Computed values

Crystal & Space group & System & Theory & Ionization potential [eV] \\
\hline
monoclinic Bi$_{3}$InSn$_{2}$Se$_{8}$ & #12 & (20$\bar{1}$) surface, terminated by half a layer of Bi over Sn, from the bulk band edges & r²SCAN+rVV10 & 4.67 \\